Relaxed structures from a DFT study of Zr on Al's site in GaAlSb2 (P-4m2)

They can include metastable forms and reference structures, such as a clean host or a free molecule. Learned potentials proposed many of the starting structures, and made any amorphous part.

A periodic cell (Al11Ga12Sb24Zr, net moment 1 μB), relaxed in HSE06:
48
Lattice="-4.3383 -8.6766 -6.1288 4.3383 -8.6766 6.1288 -8.6766 4.3383 6.1288" pbc="T T T"
Al -6.522 -6.522 -3.083
Zr -2.181 -6.488 -3.025
Sb -2.187 -13.007 -1.559
Sb -6.482 -4.357 -1.559
Sb -6.501 -8.668 -1.521
Sb -2.166 -8.792 -1.406
Sb -2.157 -4.196 -1.393
Ga -8.65 -4.369 -0.055
Ga -4.337 -13.012 -0.001
Ga -4.368 -8.705 0.064
Ga 0.031 -8.704 0.054
Ga -4.369 -4.304 0.057
Ga 0.041 -4.287 0.063
Sb -0.1 -15.192 1.413
Sb -8.591 -2.176 1.419
Sb 0.007 -10.877 1.543
Sb -8.669 -6.507 1.512
Sb -4.337 -6.501 1.539
Sb 0.017 -6.497 1.525
Sb -4.356 -10.876 1.563
Sb -4.347 -2.142 1.569
Sb 0.006 -2.123 1.565
Al -6.531 -10.862 3.074
Al -2.166 -10.851 3.067
Al -10.828 -6.501 3.057
Al -6.51 -6.505 3.063
Al -2.151 -6.488 3.051
Al -6.518 -2.161 3.085
Al -2.166 -2.16 3.088
Sb -6.515 -13.036 4.585
Sb -6.514 -8.678 4.578
Sb -2.142 -8.662 4.56
Sb 2.148 -8.681 4.569
Sb -6.516 -4.341 4.6
Sb -2.169 -4.337 4.601
Sb -6.52 0.011 4.601
Ga -8.699 -8.651 6.078
Ga -4.312 -8.662 6.069
Ga -0.002 -8.683 6.128
Ga -4.344 -4.345 6.125
Ga -4.343 0 6.123
Sb -4.338 -6.524 7.634
Sb -0.012 -6.512 7.64
Sb -4.343 -2.173 7.643
Al -6.498 -6.506 9.178
Al -2.176 -6.515 9.176
Al -6.503 -2.166 9.189
Ga -4.364 -4.372 12.205

A periodic cell (Al11Ga12Sb24Zr, charge -3), relaxed in HSE06:
48
Lattice="-4.3383 -8.6766 -6.1288 4.3383 -8.6766 6.1288 -8.6766 4.3383 6.1288" pbc="T T T"
Zr -2.339 -6.444 -3.151
Al -6.537 -6.536 -3.084
Al -2.187 -10.764 -3.036
Sb -2.206 -12.979 -1.608
Sb -6.44 -4.365 -1.574
Sb -6.456 -8.665 -1.49
Sb -2.139 -8.635 -1.504
Sb -2.122 -4.3 -1.429
Ga -4.32 -13.025 0.01
Ga -8.663 -8.653 -0.003
Ga -0.006 -8.731 0.046
Ga -8.599 -4.331 -0.014
Ga -4.25 -8.708 0.084
Ga -4.294 -4.294 0.067
Ga 0.04 -4.264 0.071
Sb -0.217 -15.228 1.324
Sb -0.014 -10.916 1.53
Sb -8.702 -6.502 1.532
Sb -4.365 -6.487 1.541
Sb -0.013 -6.495 1.476
Sb -8.69 -2.175 1.511
Sb -4.39 -10.901 1.568
Sb -4.381 -2.113 1.574
Sb -0.015 -2.103 1.56
Al -2.16 -6.475 3.026
Al -6.56 -10.871 3.077
Al -2.177 -10.872 3.052
Al 2.144 -10.926 3.072
Al -6.527 -6.51 3.067
Al 2.121 -6.5 3.05
Al -6.556 -2.15 3.082
Al -2.185 -2.138 3.091
Sb -2.136 -8.655 4.513
Sb 2.135 -8.714 4.502
Sb -6.495 -13.034 4.59
Sb -6.509 -8.683 4.575
Sb -6.521 -4.34 4.597
Sb -2.17 -4.334 4.598
Sb -6.515 0.023 4.601
Ga -8.716 -8.666 6.062
Ga -4.279 -8.71 6.099
Ga 0.009 -8.677 6.106
Ga -4.35 -4.36 6.136
Sb -4.379 -6.535 7.638
Sb -0.044 -6.525 7.643
Sb -4.374 -2.166 7.632
Al -2.213 -6.5 9.174
Ga -4.374 -4.408 12.167

A periodic cell (Al11Ga12Sb24Zr, charge -2, net moment 3 μB), relaxed in HSE06:
48
Lattice="-4.3383 -8.6766 -6.1288 4.3383 -8.6766 6.1288 -8.6766 4.3383 6.1288" pbc="T T T"
Zr -2.434 -6.494 -3.222
Al -6.53 -6.532 -3.062
Al -2.147 -10.734 -3.022
Sb -2.207 -12.966 -1.605
Sb -6.466 -8.669 -1.483
Sb -2.112 -8.626 -1.459
Sb -6.449 -4.371 -1.534
Sb -2.103 -4.36 -1.462
Ga -4.325 -13.027 0.016
Ga -8.669 -8.653 0.009
Ga -8.608 -4.309 0.008
Ga -4.266 -4.302 0.031
Ga -4.268 -8.708 0.05
Ga 0.01 -8.719 0.071
Ga 0.011 -4.253 0.084
Sb -0.317 -15.202 1.241
Sb 0.008 -10.919 1.543
Sb -8.664 -6.489 1.543
Sb -4.322 -6.496 1.534
Sb 0.037 -6.492 1.507
Sb -4.353 -10.885 1.573
Sb -8.649 -2.17 1.553
Sb -4.318 -2.146 1.586
Sb 0.039 -2.069 1.573
Al -2.129 -6.492 3.045
Al -6.523 -10.868 3.09
Al -2.157 -10.878 3.077
Al 2.156 -10.946 3.082
Al -6.484 -6.498 3.076
Al 2.162 -6.503 3.074
Al -6.505 -2.142 3.084
Al -2.135 -2.134 3.095
Sb 2.128 -8.726 4.511
Sb -6.485 -13.035 4.611
Sb -6.491 -8.679 4.591
Sb -2.132 -8.668 4.562
Sb -6.518 -4.327 4.61
Sb -2.16 -4.332 4.603
Sb -6.524 0.014 4.63
Ga -8.72 -8.632 6.037
Ga -4.286 -8.722 6.12
Ga 0.018 -8.691 6.139
Ga -4.343 -4.351 6.131
Sb -4.361 -6.535 7.643
Sb -0.04 -6.524 7.67
Sb -4.341 -2.166 7.653
Al -2.207 -6.515 9.196
Ga -4.383 -4.399 12.152

A periodic cell (Al11Ga12Sb24Zr, charge +1), relaxed in DD-RSH-CAM:
48
Lattice="-4.3383 -8.6766 -6.1288 4.3383 -8.6766 6.1288 -8.6766 4.3383 6.1288" pbc="T T T"
Al -6.542 -6.518 -3.063
Zr -2.168 -6.492 -3.02
Sb -2.181 -13.018 -1.551
Sb -6.505 -4.343 -1.557
Sb -6.512 -8.677 -1.538
Sb -2.175 -8.786 -1.446
Sb -2.164 -4.203 -1.431
Ga -8.675 -4.388 -0.042
Ga -4.391 -4.32 0.048
Ga -4.395 -8.693 0.052
Sb -0.083 -15.189 1.462
Sb -0.005 -10.858 1.545
Sb -8.657 -6.517 1.524
Sb -4.328 -6.506 1.539
Sb 0.009 -6.499 1.536
Sb -8.601 -2.171 1.454
Sb -4.351 -10.869 1.551
Sb -4.339 -2.153 1.558
Sb 0.001 -2.137 1.559
Al -10.826 -6.526 3.037
Al -6.523 -10.855 3.064
Al -2.178 -10.838 3.069
Al -6.499 -6.51 3.065
Al -2.156 -6.495 3.062
Al -6.497 -2.168 3.094
Al -2.167 -2.174 3.083
Sb -6.515 -13.023 4.581
Sb -6.512 -8.684 4.577
Sb -2.151 -8.665 4.576
Sb 2.147 -8.67 4.577
Sb -6.504 -4.348 4.592
Sb -2.169 -4.341 4.594
Sb -6.507 0.01 4.59
Ga -0.005 -8.68 6.135
Ga -8.685 -8.635 6.088
Ga -4.329 -8.636 6.08
Ga -4.336 -4.338 6.126
Ga -0.003 -4.336 6.126
Ga -4.341 -0.007 6.127
Ga -8.632 -4.345 6.17
Ga -8.621 0.029 6.177
Sb -4.327 -6.51 7.648
Sb -0.013 -6.506 7.646
Sb -4.342 -2.172 7.652
Al -6.499 -6.48 9.16
Al -2.169 -6.509 9.185
Al -6.499 -2.165 9.186
Ga -4.353 -4.38 12.211

A periodic cell (Al11Ga12Sb24Zr, charge -1, net moment 2 μB), relaxed in DD-RSH-CAM:
48
Lattice="-4.3383 -8.6766 -6.1288 4.3383 -8.6766 6.1288 -8.6766 4.3383 6.1288" pbc="T T T"
Al -6.532 -6.524 -3.1
Zr -2.204 -6.489 -3.064
Sb -2.192 -13.007 -1.577
Sb -6.471 -4.365 -1.569
Sb -6.488 -8.662 -1.522
Sb -2.16 -8.752 -1.432
Sb -2.142 -4.236 -1.42
Ga -0.035 -13.008 -0.044
Ga -8.675 -8.665 -0.007
Ga 0.014 -8.716 0.049
Ga -8.631 -4.346 -0.036
Ga -4.337 -4.299 0.042
Ga -4.335 -8.71 0.059
Ga 0.029 -4.271 0.058
Sb -0.122 -15.201 1.42
Sb -8.67 -6.5 1.528
Sb -4.338 -6.497 1.539
Sb 0.016 -6.494 1.51
Sb -8.591 -2.173 1.46
Sb -4.368 -10.881 1.575
Sb 0.01 -10.89 1.551
Sb -4.329 -2.142 1.579
Sb 0.027 -2.112 1.572
Al -2.146 -6.483 3.039
Al -6.539 -10.867 3.087
Al -2.165 -10.855 3.065
Al 2.169 -10.866 3.076
Al -10.826 -6.481 3.088
Al -6.505 -6.507 3.068
Al 2.16 -6.504 3.059
Al -6.505 -2.154 3.073
Al -2.147 -2.152 3.087
Sb -2.142 -8.654 4.546
Sb 2.144 -8.683 4.545
Sb -6.511 -13.035 4.599
Sb -6.513 -8.68 4.584
Sb -6.518 -4.335 4.593
Sb -2.171 -4.334 4.595
Sb -6.52 0.013 4.6
Ga -4.301 -8.684 6.086
Ga 0.002 -8.684 6.125
Ga 4.3 -8.702 6.079
Ga -4.349 -4.348 6.129
Ga 0.003 -4.342 6.131
Sb -4.356 -6.528 7.644
Sb -4.348 -2.167 7.649
Sb -0.04 -6.516 7.655
Al -2.2 -6.508 9.186

A periodic cell (Al11Ga12Sb24Zr, net moment 1 μB), relaxed in DD-RSH-CAM:
48
Lattice="-4.3383 -8.6766 -6.1288 4.3383 -8.6766 6.1288 -8.6766 4.3383 6.1288" pbc="T T T"
Al -6.523 -6.523 -3.082
Zr -2.182 -6.487 -3.021
Sb -2.186 -13.008 -1.566
Sb -6.481 -4.357 -1.567
Sb -6.5 -8.667 -1.526
Sb -2.166 -8.793 -1.414
Sb -2.156 -4.194 -1.399
Ga -8.649 -4.369 -0.056
Ga -4.336 -13.012 0
Ga -4.367 -8.705 0.063
Ga 0.032 -8.705 0.054
Ga -4.369 -4.304 0.057
Ga 0.043 -4.285 0.063
Sb -0.099 -15.192 1.422
Sb -8.594 -2.177 1.429
Sb 0.006 -10.878 1.55
Sb -8.668 -6.507 1.516
Sb -4.337 -6.501 1.545
Sb 0.017 -6.497 1.528
Sb -4.358 -10.876 1.569
Sb -4.348 -2.142 1.576
Sb 0.005 -2.122 1.574
Al -6.533 -10.863 3.075
Al -2.167 -10.85 3.067
Al -10.827 -6.502 3.055
Al -6.51 -6.505 3.062
Al -2.15 -6.487 3.051
Al -6.519 -2.161 3.086
Al -2.168 -2.16 3.09
Sb -6.515 -13.037 4.58
Sb -6.513 -8.678 4.573
Sb -2.141 -8.661 4.553
Sb 2.148 -8.679 4.563
Sb -6.516 -4.342 4.593
Sb -2.169 -4.337 4.596
Sb -6.52 0.012 4.594
Ga -8.698 -8.651 6.079
Ga -4.311 -8.664 6.069
Ga -0.002 -8.684 6.128
Ga -4.344 -4.346 6.124
Ga -4.343 -0.001 6.122
Sb -4.337 -6.525 7.639
Sb -0.012 -6.513 7.645
Sb -4.343 -2.173 7.647
Al -6.497 -6.503 9.176
Al -2.177 -6.514 9.175
Al -6.503 -2.165 9.188
Ga -4.363 -4.372 12.206

A periodic cell (Al11Ga12Sb24Zr, charge -3), relaxed in DD-RSH-CAM:
48
Lattice="-4.3383 -8.6766 -6.1288 4.3383 -8.6766 6.1288 -8.6766 4.3383 6.1288" pbc="T T T"
Zr -2.345 -6.442 -3.162
Al -6.544 -6.537 -3.08
Al -2.185 -10.76 -3.032
Sb -2.206 -12.979 -1.617
Sb -6.438 -4.363 -1.581
Sb -6.455 -8.667 -1.496
Sb -2.137 -8.626 -1.507
Sb -2.121 -4.308 -1.433
Ga -4.318 -13.027 0.01
Ga -8.662 -8.652 -0.003
Ga -0.001 -8.732 0.048
Ga -8.595 -4.335 -0.015
Ga -4.251 -8.707 0.083
Ga -4.294 -4.294 0.068
Ga 0.044 -4.262 0.072
Sb -0.228 -15.229 1.326
Sb -0.014 -10.917 1.54
Sb -8.704 -6.502 1.539
Sb -4.364 -6.488 1.547
Sb -0.014 -6.495 1.481
Sb -8.687 -2.176 1.513
Sb -4.393 -10.899 1.574
Sb -4.38 -2.113 1.581
Sb -0.014 -2.102 1.57
Al -2.161 -6.474 3.027
Al 2.121 -6.499 3.049
Al -6.563 -10.869 3.078
Al -2.181 -10.87 3.052
Al 2.146 -10.93 3.075
Al -6.527 -6.512 3.068
Al -6.555 -2.151 3.083
Al -2.185 -2.14 3.093
Sb -2.137 -8.654 4.506
Sb 2.135 -8.714 4.493
Sb -6.49 -13.033 4.585
Sb -6.506 -8.684 4.571
Sb -6.521 -4.342 4.59
Sb -2.168 -4.334 4.593
Sb -6.514 0.024 4.593
Ga -8.715 -8.663 6.059
Ga -4.277 -8.708 6.1
Ga 0.01 -8.677 6.105
Ga -4.349 -4.362 6.136
Sb -4.381 -6.536 7.644
Sb -4.376 -2.166 7.636
Sb -0.048 -6.526 7.651
Al -2.216 -6.499 9.175
Ga -4.373 -4.412 12.163

A periodic cell (Al11Ga12Sb24Zr, charge -2, net moment 3 μB), relaxed in DD-RSH-CAM:
48
Lattice="-4.3383 -8.6766 -6.1288 4.3383 -8.6766 6.1288 -8.6766 4.3383 6.1288" pbc="T T T"
Zr -2.442 -6.492 -3.228
Al -6.532 -6.533 -3.058
Al -2.145 -10.731 -3.02
Sb -2.208 -12.965 -1.613
Sb -6.465 -8.671 -1.488
Sb -2.108 -8.62 -1.464
Sb -6.448 -4.369 -1.54
Sb -2.098 -4.363 -1.465
Ga -4.323 -13.028 0.018
Ga -8.668 -8.653 0.009
Ga -4.267 -8.708 0.049
Ga -8.607 -4.306 0.009
Ga -4.266 -4.303 0.03
Ga 0.014 -8.72 0.073
Ga 0.017 -4.251 0.086
Sb -0.327 -15.204 1.242
Sb -8.665 -6.487 1.548
Sb -4.322 -6.497 1.539
Sb 0.037 -6.492 1.511
Sb -4.356 -10.883 1.578
Sb 0.006 -10.921 1.551
Sb -8.653 -2.17 1.566
Sb -4.318 -2.149 1.592
Sb 0.039 -2.067 1.582
Al -2.129 -6.491 3.045
Al -6.525 -10.867 3.091
Al -2.161 -10.876 3.078
Al 2.157 -10.948 3.082
Al -6.485 -6.499 3.075
Al 2.163 -6.503 3.073
Al -6.504 -2.142 3.085
Al -2.137 -2.136 3.096
Sb 2.126 -8.727 4.502
Sb -6.481 -13.035 4.605
Sb -6.487 -8.678 4.586
Sb -2.131 -8.667 4.556
Sb -6.517 -4.328 4.603
Sb -2.158 -4.332 4.597
Sb -6.523 0.015 4.623
Ga -8.718 -8.63 6.032
Ga -4.284 -8.725 6.122
Ga 0.019 -8.691 6.139
Ga -4.343 -4.352 6.131
Sb -4.364 -6.536 7.647
Sb -0.041 -6.525 7.679
Sb -4.341 -2.167 7.658
Al -2.211 -6.514 9.195
Ga -4.382 -4.402 12.147
